{"compound": "the gas-phase dissociative electron attachment e⁻ + CoCl2(tmeda) → CoCl2⁻ + tmeda", "system": "tmeda: tetramethylethylenediamine", "method": "r²SCAN-D4//ωB97X-D3(BJ)", "remark": "not checked against measurements", "thermochemical threshold energy at 0 K [eV]": -0.29}
{"compound": "gas-phase ion-pair formation e⁻ + MoMeCl5 → MoCl5⁻ + CH3⁺ + e⁻", "method": "r²SCAN-D4//ωB97X-D3(BJ)", "remark": "not checked against measurements", "thermochemical threshold energy at 0 K [eV]": 6.70}
{"compound": "the gas-phase dissociative electron attachment e⁻ + MoH2F4 → MoHF4⁻ + H", "method": "PBE0-D3(BJ)//ωB97X-D3(BJ)", "remark": "not checked against measurements", "thermochemical threshold energy at 0 K [eV]": -1.59}
{"compound": "reaction TiF(g) + e⁻ → Ti⁺(g) + F⁻(g) + e⁻", "method": "r²SCAN-D4//ωB97X-D3(BJ)", "remark": "not checked against measurements", "thermochemical threshold energy at 0 K [eV]": 9.40}
{"compound": "the gas-phase dissociative electron attachment e⁻ + GaH2(NMe2) → GaH(NMe2) + H⁻", "method": "CCSD(T)//ωB97X-D3(BJ)", "remark": "not checked against measurements", "thermochemical threshold energy at 0 K [eV]": 2.79}
{"compound": "gas-phase dissociative ionization e⁻ + Ti(SMe)4 → Ti(SMe)3 + SMe⁺ + 2 e⁻", "method": "PBE0-D3(BJ)//ωB97X-D3(BJ)", "remark": "not checked against measurements", "thermochemical threshold energy at 0 K [eV]": 12.05}
{"compound": "the gas-phase dissociative ionization e⁻ + YMeCl2 → YCl2 + CH3⁺ + 2 e⁻", "method": "B2GP-PLYP-D3(BJ)//ωB97X-D3(BJ)", "remark": "not checked against measurements", "thermochemical threshold energy at 0 K [eV]": 12.55}
{"compound": "gas-phase ion-pair formation e⁻ + InH2(NEt2) → InH(NEt2)⁺ + H⁻ + e⁻", "method": "PBE0-D3(BJ)//ωB97X-D3(BJ)", "remark": "not checked against measurements", "thermochemical threshold energy at 0 K [eV]": 8.30}
{"compound": "gas-phase DEA reaction WF2 + e⁻ → WF + F⁻", "method": "B2GP-PLYP-D3(BJ)//ωB97X-D3(BJ)", "remark": "not checked against measurements; a ground state's spin is unsure", "thermochemical threshold energy at 0 K [eV]": 3.19}
{"compound": "electron-impact fragmentation of ZrF3(NH2) gas into the positive ion ZrF3⁺ and the negative ion NH2⁻", "method": "CCSD(T)//ωB97X-D3(BJ)", "remark": "not checked against measurements", "thermochemical threshold energy at 0 K [eV]": 11.59}
{"compound": "electron-impact ion-pair formation from gas-phase MoOF giving MoF⁺ and O⁻", "method": "ωB97M-V//ωB97X-D3(BJ)", "remark": "not checked against measurements; unsure, as CCSD(T) disagrees", "thermochemical threshold energy at 0 K [eV]": 12.71}
{"compound": "electron-attachment-induced fragmentation of vapor-phase SbH2 into SbH⁻ and neutral H", "method": "B2GP-PLYP-D3(BJ)//ωB97X-D3(BJ)", "remark": "not checked against measurements", "thermochemical threshold energy at 0 K [eV]": 1.36}
{"compound": "gas-phase ion-pair formation e⁻ + AlCl2(hfac) → AlCl(hfac)⁺ + Cl⁻ + e⁻", "system": "hfac: hexafluoroacetylacetonato", "method": "r²SCAN-D4//ωB97X-D3(BJ)", "remark": "not checked against measurements", "thermochemical threshold energy at 0 K [eV]": 8.31}
{"compound": "gas-phase DEA reaction e⁻ + YBr → Y + Br⁻", "method": "ωB97M-V//ωB97X-D3(BJ)", "remark": "not checked against measurements; an atom's spin-orbit lowering may be too small", "thermochemical threshold energy at 0 K [eV]": 1.21}
{"compound": "gas-phase dissociative ionization e⁻ + SiHMe2Cl → SiHMeCl⁺ + CH3 + 2 e⁻", "method": "B2GP-PLYP-D3(BJ)//ωB97X-D3(BJ)", "remark": "not checked against measurements", "thermochemical threshold energy at 0 K [eV]": 11.04}
{"compound": "gas-phase DEA reaction e⁻ + BeI → Be + I⁻", "method": "ωB97M-V//ωB97X-D3(BJ)", "remark": "not checked against measurements", "thermochemical threshold energy at 0 K [eV]": -0.80}